DFT results

- orthorhombic Cu<sub>9</sub>GeV<sub>3</sub>Se<sub>12</sub> (space group Cmm2): DFT-r2SCAN density 5.33 g/cm³, energy above competing phases 112 meV/atom, cohesive energy 3.77 eV/atom
- monoclinic HfBa<sub>3</sub>O<sub>5</sub> (space group P2<sub>1</sub>/m): DFT-r2SCAN computed least direct gap 3.45 eV
- trigonal GaZnAsPo (space group P3m1): HSE06 with spin-orbit coupling band gap by HSE06 with spin-orbit coupling 0.00 eV
- AgAu(OH)2 (space group P1): r²SCAN+rVV10 density 8.36 g/cm³, energy above competing phases 57 meV/atom, cohesive energy 3.46 eV/atom, states at Fermi level 0.07 per eV per atom